Simulation summary

When KPdSb2 (space group R3m) is calculated with r²SCAN+rVV10, the states at the Fermi level is 0.27 per eV per atom.
When Zr3Ir2PdZnAl2 (space group Amm2) is calculated with r²SCAN, the states at the Fermi level is 0.41 per eV per atom.
We ran r²SCAN on Mg3GaN (space group Pm-3m) and found that its states at the Fermi level is 0.27 per eV per atom.
When Zr2Ni2Zn3 (space group C2/m) is calculated with r²SCAN, the states at the Fermi level is 0.58 per eV per atom.
When Y2IrZn (space group Fm-3m) is calculated with r²SCAN, the states at the Fermi level is 0.50 per eV per atom.
We ran r²SCAN on Sr2GaSn (space group Amm2) and found that its states at the Fermi level is 0.33 per eV per atom.
We ran r²SCAN on Pd2BiAs (space group R-3m) and found that its states at the Fermi level is 0.42 per eV per atom.
We ran r²SCAN on Zr4C2SbSe (space group P-6m2) and found that its states at the Fermi level is 0.37 per eV per atom.